Computed values

We ran Boltzmann equation in PET-OMat, on a structure that the potential relaxed and DFT didn't on YCrO3 (Pnma) (temperature: 300) and found that its MLIP-predicted mean relative line width of the phonon modes at 300 K from the Peierls-Boltzmann equation is 1.57 %, its wave-like tunneling fraction of κ_L at 300 K from the Boltzmann transport equation with a machine learning potential is 5.49 %, its four-phonon scattering fraction for heat-carrying phonons at 300 K (BTE, MLIP) is 8.9 % and its Λ at κ_cum/κ_L = 0.5 (MLP-based phonon BTE, 300 K) is 41.2 nm.